Computed values

formula; symmetry; system; method; remark; result
4H-SiC; P63mc; B on C's site next to F on C's site, 4H polytype, charge +2, on the C site with 4 Si at 1.89 Å and the C site with 4 Si at 1.88 to 1.90 Å, atom: B with 4 Si at 1.84 to 1.97 Å, part of the defect; r2SCAN; -; ground-state partial charge on boron from Bader analysis -2.57 e
Mo(110)-(2×1)-O (θ = 1/2, 3-fold hollow sites); -; "B atom (bonded to 4 H and B; 1.9 Å above the adsorbate-free surface's top heavy atom) of intact adsorbed B2H6, coverage 0.89 per nm²"; r²SCAN on r²SCAN+rVV10 geometries; at best metastable, as a reacted form is lower; "Bader effective charge of boron in the ground state 1.82 e; final-state partial charge on B from Bader analysis, including the charge of the core hole -0.17 e; Bader electrons gained by the adsorbate upon core-hole creation (overestimates the charge transfer) 0.68"